Calculated properties

- rhombohedral Mn3IrCu8Te2 [R-3m, no. 166]: DFT-r2SCAN theoretical density 7.15 g/cm³, decomposition energy ΔEd (compound minus competing phases) 264 meV per atom, cohesive energy (E_coh) 3.73 eV per atom, DOS at the Fermi level 0.17 per eV per atom
- monoclinic Y3Ni6N [P21/m, no. 11]: DFT-r2SCAN theoretical density 7.20 g/cm³, decomposition energy ΔEd (compound minus competing phases) 84 meV per atom, cohesive energy (E_coh) 5.09 eV per atom, DOS at the Fermi level 0.64 per eV per atom
- monoclinic Ti2Se5 [C2/m, no. 12]: r²SCAN+rVV10 theoretical density 5.06 g/cm³, decomposition energy ΔEd (compound minus competing phases) 19 meV per atom, cohesive energy (E_coh) 4.43 eV per atom
- triclinic Ta2NiO4Se2 [P-1, no. 2]: r²SCAN+rVV10 theoretical density 7.55 g/cm³, decomposition energy ΔEd (compound minus competing phases) 148 meV per atom, cohesive energy (E_coh) 6.30 eV per atom
- cubic lanthanum oxide: DFT-r2SCAN theoretical density 5.88 g/cm³, decomposition energy ΔEd (compound minus competing phases) -443 meV per atom, cohesive energy (E_coh) 6.96 eV per atom; vs measured: density = 5.898 g/cm³ (cubic); La2O3 (P-3m1): cohesive energy = 7.04 eV per atom
- orthorhombic ScAlSiO5 [Pmma, no. 51]: DFT-r2SCAN theoretical density 3.47 g/cm³, decomposition energy ΔEd (compound minus competing phases) 177 meV per atom, cohesive energy (E_coh) 6.53 eV per atom
- orthorhombic Mg3VN2Se2 [Cmcm, no. 63]: r²SCAN+rVV10 theoretical density 4.19 g/cm³, decomposition energy ΔEd (compound minus competing phases) 95 meV per atom, cohesive energy (E_coh) 4.44 eV per atom, DOS at the Fermi level 0.15 per eV per atom
- Pd5Te3 [P21]: r²SCAN+rVV10 theoretical density 9.29 g/cm³, decomposition energy ΔEd (compound minus competing phases) 16 meV per atom, cohesive energy (E_coh) 4.07 eV per atom, DOS at the Fermi level 0.35 per eV per atom
- Cu3GaO3 [P1]: DFT-r2SCAN theoretical density 6.68 g/cm³, decomposition energy ΔEd (compound minus competing phases) 41 meV per atom
- CuSnP [Cmcm]: r²SCAN+rVV10 theoretical density 5.61 g/cm³, decomposition energy ΔEd (compound minus competing phases) 164 meV per atom, cohesive energy (E_coh) 3.65 eV per atom, DOS at the Fermi level 0.18 per eV per atom
- monoclinic AgO (silver(II) oxide) [P21/c, no. 14]: r²SCAN+U theoretical density 7.60 g/cm³; vs measured: density = 7.4 g/cm³ (pycnometer)
- orthorhombic ErHfZnSi2 [Pmmn, no. 59]: DFT-r2SCAN theoretical density 8.66 g/cm³, decomposition energy ΔEd (compound minus competing phases) 54 meV per atom, DOS at the Fermi level 0.36 per eV per atom
- triclinic Au2WSiTe5 [P-1, no. 2]: r²SCAN+rVV10 theoretical density 8.55 g/cm³, decomposition energy ΔEd (compound minus competing phases) 99 meV per atom, cohesive energy (E_coh) 3.73 eV per atom, DOS at the Fermi level 0.22 per eV per atom
- orthorhombic Cu2MnGeO4 [Pmn21, no. 31]: r²SCAN+U theoretical density 5.41 g/cm³, decomposition energy ΔEd (compound minus competing phases) 103 meV per atom
- LuGa3O6 [Aea2]: DFT-r2SCAN theoretical density 7.87 g/cm³, decomposition energy ΔEd (compound minus competing phases) 71 meV per atom, cohesive energy (E_coh) 5.47 eV per atom
- BaHgICl [P4/nmm]: DFT-r2SCAN theoretical density 5.39 g/cm³, decomposition energy ΔEd (compound minus competing phases) 99 meV per atom, cohesive energy (E_coh) 3.09 eV per atom
- hexagonal Ti2N2Se [P63/mmc, no. 194]: DFT-r2SCAN theoretical density 5.27 g/cm³, decomposition energy ΔEd (compound minus competing phases) 73 meV per atom, cohesive energy (E_coh) 5.81 eV per atom, DOS at the Fermi level 0.08 per eV per atom
- Sr2Mg12Pb7 [P-3]: DFT-r2SCAN theoretical density 5.71 g/cm³, decomposition energy ΔEd (compound minus competing phases) 12 meV per atom, cohesive energy (E_coh) 2.37 eV per atom, DOS at the Fermi level 0.17 per eV per atom
- triclinic NiGeWO6 [P1, no. 1]: r²SCAN+U theoretical density 6.43 g/cm³, decomposition energy ΔEd (compound minus competing phases) 129 meV per atom
- orthorhombic Ca3SiSe5 [Pnma, no. 62]: DFT-r2SCAN theoretical density 3.49 g/cm³, decomposition energy ΔEd (compound minus competing phases) 93 meV per atom, cohesive energy (E_coh) 4.25 eV per atom
- cubic Fe6Al2C [Fm-3m, no. 225]: DFT-r2SCAN theoretical density 6.42 g/cm³, decomposition energy ΔEd (compound minus competing phases) 141 meV per atom, cohesive energy (E_coh) 4.78 eV per atom, DOS at the Fermi level 0.59 per eV per atom
- triclinic Ca2Bi2(PO4)3Cl [P1, no. 1]: r²SCAN+rVV10 theoretical density 4.45 g/cm³, decomposition energy ΔEd (compound minus competing phases) 68 meV per atom, cohesive energy (E_coh) 5.27 eV per atom
- monoclinic Ge2Se3 [C2/m, no. 12], NM calculation: r²SCAN+rVV10 theoretical density 4.55 g/cm³, cohesive energy (E_coh) 3.51 eV per atom
- tetragonal Ti3V2O8 [P42/nnm, no. 134]: r²SCAN+U theoretical density 4.39 g/cm³, decomposition energy ΔEd (compound minus competing phases) 122 meV per atom